Calculated properties

Task: estimate the DFT (r2SCAN) result for the (10-10) surface of Zr3PtCu2Al3 (space group P-62m) (17.0 Å film).
Answer: surface energy σ 2.22 J/m²

Q: What does SOGGA11 give for Sr9Al8SnSi18 (space group C2/m) (far pair) (remark: doubtful: it includes the strain energy of another functional's geometry)?
A: The binding energy Eb of the defect pair (negative for attraction) is 0.053 eV.

Q: What does DFT (r2SCAN) give for neutral Te on the Sc site (site 2 of 2) in Sc3Te4 (space group Cmmm) (Sc-rich environment, 28 atoms per supercell)?
A: The formation energy E_f is 5.94 eV.

Task: estimate the MS2 result for a sheet of NiCl2 (nickel(II) chloride) (space group P63mc) (layer count 3) (remark: doubtful).
Answer: conduction-band effective mass 1.36 m_0

Task: estimate the HSEsol result for Th2S2SeH2 (space group R-3m).
Answer: conduction-band effective mass 0.61 m_0

Q: What does SevenNet-l3i5 (machine-learned potential) give for the (10-10) facet of In5Sn (space group R32) (film thickness 8.2 Å)?
A: The surface energy σ is 0.27 J/m².

Task: estimate the PET-OMAD-S (machine-learned potential) result for a neutral Si-on-Sb antisite in Zr6SiSb2 (space group P31m) (27-atom cell, from the pure elements).
Answer: formation energy E_f 0.16 eV

Task: estimate the HSE12 result for the (100) facet of Sr2Ca2Bi2S (space group I4/mmm) (film thickness 10.3 Å) (remark: doubtful: it includes the strain energy of another functional's geometry).
Answer: surface energy σ 0.52 J/m²